DFT results

Ba2ZnAl4Si3 (P-4m2) was studied in DFT (r2SCAN), where its magnitude of e²qQ/h at the Zn site equals 15.5 MHz and its Zn NQR frequency ν_NQR (highest line) equals 4.64 MHz. orthorhombic Cu2MnPd (No. 59) was studied in DFT (r2SCAN), where its magnitude of e²qQ/h at the Pd site equals 58.8 MHz, its Pd NQR frequency ν_NQR (highest line) equals 17.0 MHz, its EFG tensor eigenvalue Vzz for Cu equals 0.94 ×10²¹ V/m², its copper electric field gradient (EFG) asymmetry parameter equals 0.56, its magnitude of e²qQ/h at the Cu site equals 4.98 MHz and its Cu NQR frequency ν_NQR (highest line) equals 2.62 MHz. tetragonal BaMgSn3 (No. 119) was studied in DFT (r2SCAN), where its magnitude of e²qQ/h at the Mg site equals 2.37 MHz and its Mg NQR frequency ν_NQR (highest line) equals 0.710 MHz. monoclinic N6Sc3TaTi2 (No. 12) was studied in DFT (r2SCAN), where its magnitude of e²qQ/h at the Ta site equals 144 MHz and its Ta NQR frequency ν_NQR (highest line) equals 30.9 MHz. Within DFT (r2SCAN), BaSrRh2In4 (Amm2) is found to have a magnitude of e²qQ/h at the Sr site of 44.1 MHz and a Sr NQR frequency ν_NQR (highest line) of 6.77 MHz. tetragonal GeMnNi5 (No. 123) was studied in DFT (r2SCAN), where its magnitude of e²qQ/h at the Ge site equals 1.54 MHz and its Ge NQR frequency ν_NQR (highest line) equals 0.256 MHz. trigonal AsCaO6Pd (No. 149) was studied in DFT (r2SCAN), where its magnitude of e²qQ/h at the As site equals 16.9 MHz, its As NQR frequency ν_NQR (highest line) equals 8.43 MHz, its EFG tensor eigenvalue Vzz for O equals -9.78 ×10²¹ V/m², its oxygen electric field gradient (EFG) asymmetry parameter equals 0.85, its magnitude of e²qQ/h at the O site equals 6.06 MHz and its O NQR frequency ν_NQR (highest line) equals 1.64 MHz. Within r2SCAN+rVV10, C18H17BrOTi (P-1) is found to have a magnitude of e²qQ/h at the O site of 4.28 MHz, an O NQR frequency ν_NQR (highest line) of 1.28 MHz, an EFG tensor eigenvalue Vzz for Br of 23.4 ×10²¹ V/m², a bromine electric field gradient (EFG) asymmetry parameter of 0.11, a magnitude of e²qQ/h at the Br site of 174 MHz and a Br NQR frequency ν_NQR (highest line) of 87.4 MHz. orthorhombic AsCaCuO5 (No. 19) was studied in DFT (r2SCAN), where its magnitude of e²qQ/h at the Cu site equals 100 MHz, its Cu NQR frequency ν_NQR (highest line) equals 50.7 MHz, its EFG tensor eigenvalue Vzz for As equals 14.0 ×10²¹ V/m², its arsenic electric field gradient (EFG) asymmetry parameter equals 0.23, its magnitude of e²qQ/h at the As site equals 105 MHz and its As NQR frequency ν_NQR (highest line) equals 53.0 MHz. tetragonal BiHf2 (No. 139) was studied in DFT (r2SCAN), where its magnitude of e²qQ/h at the Bi site equals 247 MHz and its Bi NQR frequency ν_NQR (highest line) equals 41.2 MHz. Within DFT (r2SCAN), orthorhombic K2Rh3S4 (No. 69) is found to have a magnitude of e²qQ/h at the S site of 8.35 MHz and a S NQR frequency ν_NQR (highest line) of 4.18 MHz. Ni7GaB2 (I4/mmm) was studied in DFT (r2SCAN), where its magnitude of e²qQ/h at the B site equals 0.170 MHz and its B NQR frequency ν_NQR (highest line) equals 0.085 MHz. Within DFT (r2SCAN), tetragonal Ca2Ge4MgZn3 (No. 115) is found to have a magnitude of e²qQ/h at the Mg site of 3.76 MHz and a Mg NQR frequency ν_NQR (highest line) of 1.13 MHz. CaGa2Sb2 (R-3m) was studied in r2SCAN+rVV10, where its magnitude of e²qQ/h at the Ga site equals 22.7 MHz, its Ga NQR frequency ν_NQR (highest line) equals 11.4 MHz, its EFG tensor eigenvalue Vzz for Sb equals -11.4 ×10²¹ V/m², its antimony electric field gradient (EFG) asymmetry parameter equals 0.00, its magnitude of e²qQ/h at the Sb site equals 149 MHz and its Sb NQR frequency ν_NQR (highest line) equals 44.8 MHz. Within DFT (r2SCAN), K5Na(S2O6)2Cl2 (P4/mnc) is found to have a magnitude of e²qQ/h at the S site of 0.623 MHz, a S NQR frequency ν_NQR (highest line) of 0.312 MHz, an EFG tensor eigenvalue Vzz for Cl of 0.30 ×10²¹ V/m², a chlorine electric field gradient (EFG) asymmetry parameter of 0.00, a magnitude of e²qQ/h at the Cl site of 0.600 MHz and a Cl NQR frequency ν_NQR (highest line) of 0.300 MHz. tetragonal Ca2Ge3Ir4Mg (No. 115) was studied in DFT (r2SCAN), where its magnitude of e²qQ/h at the Mg site equals 0.332 MHz and its Mg NQR frequency ν_NQR (highest line) equals 0.100 MHz. Within r2SCAN+rVV10, BaBi2Se4 (Cmcm) is found to have a magnitude of e²qQ/h at the Bi site of 142 MHz and a Bi NQR frequency ν_NQR (highest line) of 23.6 MHz. tetragonal CoPt2Ti (No. 139) was studied in DFT (r2SCAN), where its magnitude of e²qQ/h at the Co site equals 46.0 MHz and its Co NQR frequency ν_NQR (highest line) equals 9.85 MHz. Within r2SCAN+rVV10, BaLaIr (R-3m) is found to have a magnitude of e²qQ/h at the La site of 22.5 MHz and a La NQR frequency ν_NQR (highest line) of 4.83 MHz. triclinic CaCr2F12 (No. 2) was studied in r2SCAN+U+rVV10, where its magnitude of e²qQ/h at the Cr site equals 36.9 MHz and its Cr NQR frequency ν_NQR (highest line) equals 19.7 MHz. Within DFT (r2SCAN), SrIr2GaGe (P4/nmm) is found to have a magnitude of e²qQ/h at the Ga site of 5.13 MHz, a Ga NQR frequency ν_NQR (highest line) of 2.56 MHz, an EFG tensor eigenvalue Vzz for Ge of -4.12 ×10²¹ V/m², a germanium electric field gradient (EFG) asymmetry parameter of 0.00, a magnitude of e²qQ/h at the Ge site of 19.5 MHz and a Ge NQR frequency ν_NQR (highest line) of 3.26 MHz. Within r2SCAN+U, FrCoTaO2F4 (C2) is found to have a magnitude of e²qQ/h at the Ta site of 2435 MHz and a Ta NQR frequency ν_NQR (highest line) of 487 MHz. orthorhombic BaMnSrTe3 (No. 62) was studied in r2SCAN+rVV10, where its magnitude of e²qQ/h at the Sr site equals 12.0 MHz, its Sr NQR frequency ν_NQR (highest line) equals 1.97 MHz, its EFG tensor eigenvalue Vzz for Mn equals -0.75 ×10²¹ V/m², its manganese electric field gradient (EFG) asymmetry parameter equals 0.61, its magnitude of e²qQ/h at the Mn site equals 5.95 MHz and its Mn NQR frequency ν_NQR (highest line) equals 1.68 MHz. Within DFT (r2SCAN), tetragonal As2CaFeMn (No. 119) is found to have a magnitude of e²qQ/h at the Mn site of 27.4 MHz, a Mn NQR frequency ν_NQR (highest line) of 8.06 MHz, an EFG tensor eigenvalue Vzz for Fe of 6.78 ×10²¹ V/m², an iron electric field gradient (EFG) asymmetry parameter of 0.65, an EFG tensor eigenvalue Vzz for As of -5.52 ×10²¹ V/m² and an arsenic electric field gradient (EFG) asymmetry parameter of 0.43. orthorhombic AlH5Mg (No. 20) was studied in DFT (r2SCAN), where its magnitude of e²qQ/h at the Al site equals 8.92 MHz and its Al NQR frequency ν_NQR (highest line) equals 2.67 MHz. Within DFT (r2SCAN), orthorhombic AlO5ScSr2 (No. 36) is found to have a magnitude of e²qQ/h at the Al site of 8.01 MHz and an Al NQR frequency ν_NQR (highest line) of 2.31 MHz. Within DFT (r2SCAN), monoclinic CrCuPd3 (No. 15) is found to have a magnitude of e²qQ/h at the Cu site of 10.6 MHz and a Cu NQR frequency ν_NQR (highest line) of 5.49 MHz. Within r2SCAN+U, monoclinic Ba3HfO9V2 (No. 5) is found to have a magnitude of e²qQ/h at the V site of 3.72 MHz and a V NQR frequency ν_NQR (highest line) of 0.792 MHz. Within r2SCAN+rVV10, orthorhombic Fr2S4TiZn (No. 70) is found to have a magnitude of e²qQ/h at the S site of 9.10 MHz and a S NQR frequency ν_NQR (highest line) of 4.56 MHz. Within r2SCAN+U, trigonal NiO6TeTi (No. 163) is found to have a magnitude of e²qQ/h at the O site of 6.13 MHz and an O NQR frequency ν_NQR (highest line) of 1.70 MHz. tetragonal Ge4Ni3PdSr2 (No. 115) was studied in DFT (r2SCAN), where its magnitude of e²qQ/h at the Pd site equals 79.5 MHz and its Pd NQR frequency ν_NQR (highest line) equals 23.9 MHz. Within DFT (r2SCAN), tetragonal Al4GeSr2Zn3 (No. 115) is found to have a magnitude of e²qQ/h at the Ge site of 35.2 MHz and a Ge NQR frequency ν_NQR (highest line) of 5.87 MHz.